Calculated properties

first transition state in the aqueous cleavage of the Si-O bond of Si(OH)F2-OSiH3 (a cluster model of SiO2) by HF with acetic acid, 3 further explicit waters, etchant at 1 mol/L, its parts already together, associative path; at this point: Si-F forms; B3LYP-D4/C-PCM; silicon–oxygen separation along the bond to the leaving group: 1.613 Å; magnitude of the imaginary vibrational frequency: 152 1/cm; length of the partially formed Si-F bond: 2.317 Å; bond angle between the attacking and departing groups: 80 degrees
the transition state of the gas-phase silylation Ir(acac)(cod) + Si2H6 → Ir(SiH3)(cod) + SiH3OC(CH3)(CHC(CH3)(O)), singlet path, step 1 of 2; acac: acetylacetonate, cod: 1,5-cyclooctadiene; ωB97X-D3(BJ); separation of the silicon and oxygen atoms between which the reaction forms a bond: 2.90 Å; Mayer bond order of the Si–O bond formed in the reaction: 0.00
fifth intermediate in the aqueous cleavage of the Si-O bond of SiF3-OSi(NH2)3 (a cluster model of silicon oxynitride) by water (helped by H3PO4), 3 further explicit waters, etchant at 1 mol/L, associative path; at this point: adduct; B3LYP-D4/C-PCM; silicon–oxygen separation along the bond to the leaving group: 2.029 Å
SiO₂ model cluster Si(OSiH₃)(OH)₂-OH at the second intermediate of its silicon–oxygen bond cleavage by HF in aqueous medium, 3 further explicit waters, etchant at 1 mol/L, associative path; at this point: adduct; B3LYP-D4/C-PCM; silicon–oxygen separation along the bond to the leaving group: 1.677 Å; new Si–F bond length: 1.715 Å; angle of the new bond relative to the bond to the leaving group: 92 degrees
second intermediate in the aqueous cleavage of the Si-O bond of SiF2-O in the ring SiF2O(SiH2O)2 (a cluster model of strained SiO2) by HF with H3O⁺, 3 further explicit waters, etchant at 1 mol/L, its parts already together, associative path; at this point: adduct; B3LYP-D4/C-PCM; silicon–oxygen separation along the bond to the leaving group: 2.025 Å
second intermediate in the aqueous cleavage of the Si-O bond of Si(OH)3-OPO(OH)2 (a cluster model of phosphosilicate glass) by water, 3 further explicit waters, in pure water, associative path; at this point: adduct; B3LYP-D4/C-PCM; silicon–oxygen separation along the bond to the leaving group: 1.919 Å
the intermediate in the aqueous cleavage of the Si-O bond of Si(OH)2F-OSiH3 (a cluster model of SiO2) by water (helped by NH3), 3 further explicit waters, etchant at 1 mol/L, associative path; at this point: adduct; B3LYP-D4/C-PCM; silicon–oxygen separation along the bond to the leaving group: 1.714 Å
the third intermediate in the aqueous cleavage of the Si-O bond of Si(OH)2F-OSi(OH)3 (a cluster model of SiO2) by water (helped by H2SO4), 3 further explicit waters, etchant at 1 mol/L, its parts already together, associative path; at this point: adduct; B3LYP-D4/C-PCM; silicon–oxygen separation along the bond to the leaving group: 1.925 Å
second saddle point along the reaction coordinate for Si–O cleavage by OH⁻ in water (SiO₂ modeled as a SiF₃-OSi(OSiH₃)₃ cluster), 3 further explicit waters, etchant at 1 mol/L, associative path; at this point: Si-O forms; B3LYP-D4/C-PCM; silicon–oxygen separation along the bond to the leaving group: 1.708 Å; magnitude of the imaginary vibrational frequency: 84 1/cm; length of the partially formed Si-O bond: 2.897 Å; bond angle between the attacking and departing groups: 89 degrees
intermediate in the aqueous cleavage of the Si-O bond of Si(OH)3-OB(OH)2 (a cluster model of borosilicate glass) by OH⁻, 3 further explicit waters, etchant at 1 mol/L, associative path; at this point: adduct; B3LYP-D4/C-PCM; silicon–oxygen separation along the bond to the leaving group: 1.679 Å
second transition state in the aqueous cleavage of the Si-O bond of SiF3-OSi(CH3)3 (a cluster model of a silylated oxide or low-k film) by H3PO4, 3 further explicit waters, etchant at 1 mol/L, associative path; at this point: Si-O forms; B3LYP-D4/C-PCM; silicon–oxygen separation along the bond to the leaving group: 1.671 Å; magnitude of the imaginary vibrational frequency: 56 1/cm; length of the partially formed Si-O bond: 2.869 Å; bond angle between the attacking and departing groups: 75 degrees
first transition state for Si–O bond cleavage in SiF₃-OSiH₃ (SiO₂ cluster model) by H₃PO₄ in water, 3 further explicit waters, etchant at 1 mol/L, associative path; at this point: Si-O forms; B3LYP-D4/C-PCM; silicon–oxygen separation along the bond to the leaving group: 1.601 Å; magnitude of the imaginary vibrational frequency: 149 1/cm; length of the partially formed Si-O bond: 2.266 Å; bond angle between the attacking and departing groups: 82 degrees